DFT results

monoclinic HfO2, (Si_{Hf}–V_{Hf}) defect complex / HSE06 (remark: Si_Hf–v_Hf(-4) may not be converged; Si_Hf–v_Hf can rearrange into a lower defect) / magnetic moment (q = -4): 0 Bohr magnetons